Simulation summary

At the HSE level, a near-interfacial V_O center in the Al2O3 (amorphous)/β-Ga2O3(-201) stack (3-coordinated site (all Al) in amorphous Al2O3, 4.4 Å away from interface 2) (remark: one site in one model; a nearby site is lower; a lower state of another sort isn't counted; a lower structure may be missing; this method missed its lab check) shows a vertical level above valence band of β-Ga2O3 (charge +1 to +2) of 2.41 eV, an ionic relaxation energy in charge state +2 after a vertical transition from charge state +1 of 1.64 eV and a ΔQ between the relaxed geometries of charge states +2 and +1 of 2.6 amu^½ Å.